Computed values

crystal & space group & case & method & E_vac − E_F [eV] \\
\hline
intermetallic CsRbTlBi(010) surface & Imm2, #44 & film 15.7 angstroms in thickness & DFT-PBEsol & 2.21 \\
intermetallic YbZnSn(10-10) surface & P6_3mc, #186 & film 15.9 angstroms in thickness & DFT-r2SCAN & 4.53 \\